formula & system & theory & remark & Pt 4f7/2 core-level binding energy (CLBE, Fermi-level reference, aligned to one measured peak) [eV] & XPS chemical shift of Pt 4f7/2 from the substrate component [eV] & initial-state term of ΔEB(Pt 4f7/2) relative to the substrate line [eV] & relaxation contribution to the Pt 4f7/2 chemical shift with respect to the substrate peak [eV] \\
\hline
clean Pt(111) & surface Pt atom (bonded to 9 Pt, and to Ru of the adsorbate; 0.2 Å above the adsorbate-free surface's top heavy atom) beside the adsorbed product of the step RuCp2 → C10H9Ru* + H* (RuCp2 dissociates at a C-H bond of a ring), coverage 0.94 per nm² & r2SCAN ΔSCF on r2SCAN+rVV10 geometries & its lab check passed, but had no case like this; the program warned about the relaxation's electronic state; the product may have lower forms & 70.86 & -0.20 & -0.33 & 0.13 \\